Calculated properties

SevenNet-l3i5 (machine-learned potential) gives LiAgGeN$_2$ in P$\bar{4}$m2 an energy of formation of 0.17 eV per atom. PBEsol predicts that NaLaNb$_2$O$_6$ in P4/mmm has an energy of formation of -2.80 eV per atom. r2SCAN+rVV10 gives IrNi$_7$Ge$_4$ in P$\bar{3}$m1 an energy of formation of -0.24 eV per atom. r²SCAN gives TaPt6Ge in P4/mmm an energy of formation of -0.46 eV per atom. r²SCAN predicts that Ti$_2$Ni$_3$ in Cmcm has an energy of formation of -0.42 eV per atom. r²SCAN gives FePbTeO$_6$ in P$\bar{3}$1m an energy of formation of -1.17 eV per atom. r2SCAN+D3(BJ) predicts that InAsS$_2$ in R$\bar{3}$m (remark: doubtful: it includes the strain energy of another functional's geometry) has an energy of formation of -0.27 eV per atom. HSE06 predicts that NaFeS$_2$ in I$\bar{4}$2d has an energy of formation of -0.90 eV per atom. SevenNet-l3i5 (machine-learned potential) predicts that ordered YP$_{0.8}$Sb$_{0.2}$ in R$\bar{3}$m has an energy of formation of -1.54 eV per atom. rev-vdW-DF2 gives PtBr2I2 in Cmmm an energy of formation of -0.52 eV per atom. AM05 predicts that Cr$_8$Ir in I4/mmm (remark: doubtful: it includes the strain energy of another functional's geometry) has an energy of formation of 0.03 eV per atom. PBEsol gives Fe2Al in P-3m1 an energy of formation of -0.23 eV per atom. rVV10 gives Ca$_2$NiLi$_3$Ga$_4$ in P$\bar{4}$m2 (remark: doubtful: it includes the strain energy of another functional's geometry) an energy of formation of -0.29 eV per atom. PET-OMat-S (machine-learned potential) predicts that Ti$_2$TaFe in I4/mmm has an energy of formation of -0.13 eV per atom. BEEF-vdW gives Co3Ni5Si4 in P3m1 (remark: doubtful: it includes the strain energy of another functional's geometry) an energy of formation of -0.43 eV per atom. r²SCAN gives Cd$_7$S$_5$SeTe in R3m an energy of formation of -0.63 eV per atom. r²SCAN gives Sc$_2$Ta$_2$BC$_2$ in P1 an energy of formation of -0.61 eV per atom. PBEsol gives La3Ag2NiSn3 in P-62m an energy of formation of -0.59 eV per atom. TM gives Hf$_3$Sn$_2$O$_{10}$ in R$\bar{3}$m (remark: doubtful: it includes the strain energy of another functional's geometry) an energy of formation of -2.81 eV per atom. PBEsol gives RhPt$_4$Ag$_3$ in P3m1 an energy of formation of 0.07 eV per atom. RPA@r2SCAN gives ordered ZrTe$_{0.5}$Se$_{0.5}$ in P$\bar{6}$m2 an energy of formation of -1.21 eV per atom. SevenNet-0 (machine-learned potential) predicts that TiPtAu7 in Imm2 (remark: doubtful: it relaxed to a cell whose proportions differ from the given one's by over 8%) has an energy of formation of -0.21 eV per atom. PBEsol gives ZnPtF6 in R-3 an energy of formation of -1.72 eV per atom. r2SCAN+rVV10 gives PtPd$_2$Se$_6$ in C2/m an energy of formation of -0.36 eV per atom. SOGGA gives NbRu$_2$Co in Pmm2 an energy of formation of -0.14 eV per atom. RPA@r2SCAN predicts that V6CrMn in Cmmm has an energy of formation of -0.10 eV per atom. rMS-RPBEl predicts that CaPdBN in P4/nmm has an energy of formation of -0.88 eV per atom. SCAN+rVV10 predicts that Pd$_2$Ni$_2$Al in I4/mmm has an energy of formation of -0.44 eV per atom. PBEsol gives K2TeCl4Br2 in I4/mmm an energy of formation of -1.26 eV per atom. rev-vdW-DF2 predicts that MoCo$_5$Si$_4$ in P4/mmm (remark: doubtful: it includes the strain energy of another functional's geometry) has an energy of formation of -0.37 eV per atom. MACE-MPA-0 (machine-learned potential) gives Mn$_3$CoMoGe$_3$ in P6$_3$22 an energy of formation of -0.09 eV per atom. MS-PBEl predicts that Sr$_2$NiTaO$_6$ in Fm$\bar{3}$m (spins ferromagnetic) has an energy of formation of -2.43 eV per atom.